With DFT-HSE06, we obtain for Sr3(BO3)As (space group P6_3/mmc) an n-type Fermi surface complexity factor N_v*K* from HSE06 of 1, an effective mass m* of electrons along the axis of smallest mass from the HSE06 hybrid functional of 0.25 m_0, a m_e* (HSE06, heaviest direction) of 0.38 m_0, a minimum same-k energy spacing from the lowest conduction band to the next near the conduction band minimum in HSE06 of 0.58 eV, an assured N_v*K* for electrons (HSE06) of 1 and an assured m*_DOS,e (HSE06) of 0.28 m_0.
With DFT-r2SCAN, we obtain for MoOsIr2 (space group P2/m) a bulk modulus B of 370 GPa.
With DFT-r2SCAN, we obtain for the (110) surface of Na2Zn3O4 (space group C2/c) an ionization potential of 3.94 eV.
With DFT-r2SCAN, we obtain for Ti3Tc2Ru (space group Cmmm) a bulk modulus B of 220 GPa.
Calculations on RbLaThTiO6 (space group P4/nmm) with DFT-r2SCAN yield a formation energy per atom of -3.49 eV atom⁻¹.
With r2SCAN+rVV10, we obtain for CsLa2AgTe4 (space group Cmcm) a shear modulus of 15 GPa and a Young's modulus of 40 GPa.
Calculations on sodium hexafluoroniobate (space group R-3) with optB86b-vdW yield a formation energy per atom of -3.19 eV atom⁻¹.
With r2SCAN+rVV10, we obtain for InAlAs2 (space group Pna21) a shear modulus of 35 GPa and a Young's modulus of 90 GPa.